Computed values

Task: estimate the r²SCAN+rVV10 result for Tl2MgThS4 (space group C2/c, No. 15).
Answer: ΔE_f -1.41 eV/atom

Q: What does r²SCAN+rVV10 give for KBiO2 (space group C2/c, No. 15)?
A: The ΔE_f is -1.54 eV/atom.

Task: estimate the DFT (r2SCAN) result for SrY2Si6 (space group I41/amd).
Answer: ΔE_f -0.50 eV/atom

Q: What does DFT (PBE) give for V3CrSiB4 (space group Pmmn, No. 59) (spin-restricted)?
A: The ΔE_f is -0.68 eV/atom.

Q: What does DFT (r2SCAN) give for Mg3Ti4Mo2N9 (space group I41/a, No. 88)?
A: The ΔE_f is -1.36 eV/atom.

Q: What does DFT (r2SCAN) give for Mn2Ni3Si3 (space group P63/mcm, No. 193)?
A: The ΔE_f is -0.30 eV/atom.

Q: What does DFT (r2SCAN) give for Sc4Ru3Cu4Zn7 (space group P4/mmm) (no spin)?
A: The ΔE_f is -0.27 eV/atom.

Q: What does DFT (r2SCAN) give for SrPtGe (space group Pnma) (no spin)?
A: The ΔE_f is -0.85 eV/atom.

Q: What does DFT (r2SCAN) give for LiBe2(BO3)F2 (space group P321, No. 150)?
A: The ΔE_f is -2.87 eV/atom.

Task: estimate the r²SCAN+rVV10 result for Te3Cl2 (space group P21/c, No. 14).
Answer: ΔE_f -0.42 eV/atom
Experiment gives it a formation enthalpy of -154 kJ/mol, or -0.319 eV/atom (298 K, e.m.f. of galvanic cells).

Task: estimate the DFT (r2SCAN) result for KNaCaBr4 (space group Imma, No. 74).
Answer: ΔE_f -2.04 eV/atom

Task: estimate the DFT (r2SCAN) result for CaPb2TeO6 (space group C2/c, No. 15).
Answer: ΔE_f -1.73 eV/atom

Q: What does DFT (r2SCAN) give for Zr5Al3B (space group P63/mcm, No. 193)?
A: The ΔE_f is -0.52 eV/atom.

Task: estimate the HSE06+D3 result for P4O8 (space group C2/c, No. 15).
Answer: ΔE_f -1.87 eV/atom

Task: estimate the DFT (PBE) result for Ta5Te4S4 (space group F-43m, No. 216).
Answer: ΔE_f -0.48 eV/atom

Task: estimate the r²SCAN+rVV10 result for Rb3CaY3Se7 (space group R3m, No. 160).
Answer: ΔE_f -2.05 eV/atom

Q: What does DFT (r2SCAN) give for Ti3Cu (space group Pm-3m, No. 221)?
A: The ΔE_f is 0.04 eV/atom.

Q: What does r²SCAN+rVV10 give for TlBi2O4Br (space group P4/mmm, No. 123)?
A: The ΔE_f is -1.20 eV/atom.

Task: estimate the DFT (r2SCAN) result for BaRhO3 (space group R-3c, No. 167).
Answer: ΔE_f -1.76 eV/atom

Task: estimate the DFT (PBE) result for ScMg2NiAl2 (space group Cmcm).
Answer: ΔE_f -0.38 eV/atom

Q: What does DFT (r2SCAN) give for KPtBi (space group P213, No. 198)?
A: The ΔE_f is -0.37 eV/atom.

Task: estimate the DFT (r2SCAN) result for LuCd3 (space group Cmcm, No. 63).
Answer: ΔE_f -0.25 eV/atom

Q: What does DFT (PBE) give for LiMnVF6 (space group P42nm, No. 102)?
A: The ΔE_f is -2.71 eV/atom.

Task: estimate the DFT (r2SCAN) result for CsLiTe2 (space group I4/mcm).
Answer: ΔE_f -0.94 eV/atom